DFT results

Within PET-OMAD-S (machine-learned potential), HfPt₂Ga (space group No. 194) (+1.5% biaxial strain in the (11-20) plane, other dimensions held) is found to have a lowest q = 0 optical phonon frequency ν_opt (minus sign if imaginary) of 54.53 1/cm.
BaRhIrAl2 (space group I-4m2) was studied in PET-OMat-S (machine-learned potential), where its lowest q = 0 optical phonon frequency ν_opt (minus sign if imaginary) equals 94.36 1/cm.
Sr4Ag (space group Pm-3m) was studied in LDA, where its lowest q = 0 optical phonon frequency ν_opt (minus sign if imaginary) equals 40.48 1/cm.
Within r2SCAN, moganite (SiO₂) (+3% biaxial strain in the (100) plane) is found to have a lowest q = 0 optical phonon frequency ν_opt (minus sign if imaginary) of 49.71 1/cm, a one-third of the trace of the high-frequency dielectric tensor of 2.299 and a long-wavelength refractive index n_∞ averaged over polarisation directions of 1.516. Experimentally, unstrained SiO2 (quartz) has a refractive index of 1.544 (white light). Experimentally, unstrained SiO2 (α-quartz, P3121) has an electronic permittivity of 2.4.
Within AM05, AuZn₃ (space group No. 221) (on the lattice of AuNi3) is found to have a lowest q = 0 optical phonon frequency ν_opt (minus sign if imaginary) of 140.3 1/cm.
Within PBEsol, CsAcF4 (space group P4/mmm) (+2% uniaxial strain along [001]) is found to have a lowest q = 0 optical phonon frequency ν_opt (minus sign if imaginary) of 59.04 1/cm, a one-third of the trace of the high-frequency dielectric tensor of 2.386, a long-wavelength refractive index n_∞ averaged over polarisation directions of 1.545 and a n_e − n_o of -0.007.
Within PET-OMat-S (machine-learned potential), MgZn₂WAs₄ (space group No. 121) is found to have a lowest q = 0 optical phonon frequency ν_opt (minus sign if imaginary) of 56.65 1/cm.
Ba₃SrNb₂O₉ (space group No. 164) was studied in SevenNet-0+D3(BJ) (machine-learned potential), where its lowest q = 0 optical phonon frequency ν_opt (minus sign if imaginary) equals -92.98 1/cm.
BeHg₂ZnTe₄ (space group No. 160) was studied in r2SCAN, where its lowest q = 0 optical phonon frequency ν_opt (minus sign if imaginary) equals 16.67 1/cm.
Within HSE06, Mg₂Sc₂Ni (space group No. 139) is found to have a lowest q = 0 optical phonon frequency ν_opt (minus sign if imaginary) of 111.3 1/cm.
Within PET-OMat-S+D3(BJ) (machine-learned potential), BeMgSn₂Sb₄ (space group No. 121) is found to have a lowest q = 0 optical phonon frequency ν_opt (minus sign if imaginary) of 48.15 1/cm.
Within PBEsol, Ca₄PCl₅ (space group No. 12) (+2% uniaxial strain along [100]) is found to have a lowest q = 0 optical phonon frequency ν_opt (minus sign if imaginary) of 55.84 1/cm, a one-third of the trace of the high-frequency dielectric tensor of 3.621 and a long-wavelength refractive index n_∞ averaged over polarisation directions of 1.903.
Within HSE06+D3(BJ), HfPtSe₃Te (space group No. 156) is found to have a lowest q = 0 optical phonon frequency ν_opt (minus sign if imaginary) of 31.46 1/cm.
K₂CaH₃F (space group No. 71) (+1% biaxial strain in the (001) plane, other dimensions held) was studied in r2SCAN, where its lowest q = 0 optical phonon frequency ν_opt (minus sign if imaginary) equals 66.52 1/cm.
MnNi3S4 (space group P-43m) (-2.25% biaxial strain in the (110) plane) was studied in PET-OMat-S (machine-learned potential), where its lowest q = 0 optical phonon frequency ν_opt (minus sign if imaginary) equals 108.2 1/cm.
Within PBEsol, HgZn4S5 (space group I-4) (+0.8% biaxial strain in the (001) plane) is found to have a lowest q = 0 optical phonon frequency ν_opt (minus sign if imaginary) of 56.54 1/cm, a one-third of the trace of the high-frequency dielectric tensor of 6.781 and a long-wavelength refractive index n_∞ averaged over polarisation directions of 2.604.
AsTeF (space group No. 186) was studied in r2SCAN, where its lowest q = 0 optical phonon frequency ν_opt (minus sign if imaginary) equals -52.97 1/cm, its one-third of the trace of the high-frequency dielectric tensor equals 9.283 and its long-wavelength refractive index n_∞ averaged over polarisation directions equals 3.047.
Within SevenNet-l3i5 (machine-learned potential), TlNbO4 (space group P2/c) is found to have a lowest q = 0 optical phonon frequency ν_opt (minus sign if imaginary) of 73.94 1/cm.
Hf₂Nb₂N₃ (space group No. 44) was studied in PBEsol, where its lowest q = 0 optical phonon frequency ν_opt (minus sign if imaginary) equals 129.3 1/cm, its λ equals 0.577 and its electron MFP at 300 K equals 3.982 nm.
InGaO3 (space group Cmc21) was studied in HSE06+D3(BJ), where its lowest q = 0 optical phonon frequency ν_opt (minus sign if imaginary) equals 73.45 1/cm.
HgGa2SnAs4 (space group I-42m) was studied in r2SCAN, where its lowest q = 0 optical phonon frequency ν_opt (minus sign if imaginary) equals 44.35 1/cm, its κ_l,avg (300 K) equals 5.133 W m⁻¹ K⁻¹, its c-axis phonon thermal conductivity κ_ph at T = 300 K equals 4.506 W m⁻¹ K⁻¹ and its average κ_L at 300 K (isotopically pure) equals 5.184 W m⁻¹ K⁻¹.
MgS (space group No. 160) was studied in r2SCAN, where its lowest q = 0 optical phonon frequency ν_opt (minus sign if imaginary) equals 79.41 1/cm, its one-third of the trace of the high-frequency dielectric tensor equals 3.759, its long-wavelength refractive index n_∞ averaged over polarisation directions equals 1.939 and its n_e − n_o equals 0.014. When MgS (Fm-3m) is measured, the refractive index is 2.268 (at 589 nm, 298 K). When MgS (rock salt, Fm-3m) is measured, the electronic permittivity is 5.1.
LuScAl₄S₈ (space group No. 12) was studied in r2SCAN, where its lowest q = 0 optical phonon frequency ν_opt (minus sign if imaginary) equals 88.58 1/cm.
Within Stillinger-Weber (force field), CdHg₅Se₂Te₄ (space group No. 8) is found to have a lowest q = 0 optical phonon frequency ν_opt (minus sign if imaginary) of 38.30 1/cm.